First-principles data

With r2SCAN+rVV10, we obtain for Pb_Mo in free-standing monolayer 2H-MoS₂ a preferred charge state when the Fermi level lies at the middle of the band gap of 0.00 e.
Calculations on S substituting for Se beside an empty Se site in the other Se sublayer of an unsupported 2H-WSe₂ monolayer with HSE06 yield a preferred charge state when the Fermi level lies at the middle of the band gap of 0.00 e, a maximum stable defect charge q_max of 0.00 e and a most negative thermodynamically stable charge of -1 e.
With HSE06, we obtain for C on Se's site beside a vacancy of Se across the layer in free-standing monolayer 2H-MoSe2 a preferred charge state when the Fermi level lies at the middle of the band gap of 0.00 e, a maximum stable defect charge q_max of 0.00 e and a most negative thermodynamically stable charge of -1 e.
Calculations on OH on S's site in free-standing monolayer MoSSe (Janus 2H) with dielectric-dependent range-separated hybrid r2SCAN (remark: a charge is only barely stable) yield a preferred charge state when the Fermi level lies at the middle of the band gap of 1 e, a maximum stable defect charge q_max of 1 e and a most negative thermodynamically stable charge of -1 e.